Compound, Case, Theory, Remark, Ionization energy [eV]
Mo3S4Se2, "sheet, -1% biaxial strain in its plane", HSE06@PBE, doubtful, 6.08